DFT results

PbGeF4 (P2_1) by LDA => volume 14.1 Å3/atom
ZrTiSe4 (P2/m), two-dimensional structure, 1 layer by PBE+D3(BJ) => cleaving energy 0.50 J/m^2
Ta3WO8 (C2/m) by PET-OMAD-S (machine-learned potential) => B_0 268 GPa
Nb2WCN2 (P3m1), neutral C vacancy, 24-atom cell, from the pure elements by r2SCAN => E_f 3.45 eV
In2Si2O7 (C2/m) by PW91 (remark: doubtful: it includes the strain energy of another functional's geometry) => ΔE_f -2.15 eV per atom
SnSi5C6 (Pm), Ga atom occupying a Si lattice site (site 1 of 5), 1 in 10 by r2SCAN (remark: doubtful: it includes the strain energy of another functional's geometry) => substitutional energy 2.33 eV
Hf3Mo2WC3N3 (P31m) by revPBE => electronic density of states near the Fermi level (within about 0.4 eV) 0.367 states/eV per atom
LiYGa4 (P-6m2) by PBEsol => electronic density of states near the Fermi level (within about 0.2 eV) 0.101 states/eV per atom
IrPtSi2(010) surface (P2_1/m), 5.3 Å film by PBEsol => nearest-neighbor distance averaged over all atoms 2.352 Å, extent of the slab's atomic coordinates along the surface normal 3.422 Å, smallest interatomic separation 2.317 Å
GeSiN2O (Cm), Cl atom occupying an O lattice site (next to 2 Si), 1 in 6 by PBEsol => unit cell dimension a 5.660 Å, unit-cell edge length b 9.462 Å, unit-cell parameter c 5.016 Å, average bond length at the dopant site (2 nearest neighbors) 2.248 Å, volume change per atom 4.790 %
TiMoS2Se2 (P-6m2) by PBE+D3(BJ) (remark: doubtful) => electronic density of states near the Fermi level (within about 0.4 eV) 0.387 states/eV per atom
TaNbN2(11-20) surface (P-6m2), 8.9 Å film by PET-OMAD-S (machine-learned potential) => E_surf 2.56 J/m^2
zinc-blende InAs by HSE06 => calculated energy band gap 0.19 eV; vs experiment: band gap 0.36 eV (cubic, 300 K)
SnSi3O8 (Immm), neutral Sn-on-Si antisite (4-fold site), 36-atom cell, from the pure elements by PBE => E_f 3.83 eV
Zr2CS MAX phase, neutral S vacancy, 32-atom cell by PBEsol => electronic density of states near the Fermi level (within about 0.4 eV) 0.270 states/eV per atom
WMoSeTe3 (P3m1), neutral F interstitial, 24-atom cell by PBEsol (remark: doubtful: the moment doesn't fit the electron count, so bands are partly filled on this k-mesh) => total spin moment per cell 0.558 μ_B, highest spin magnetic moment among all atomic sites 0.187 μ_B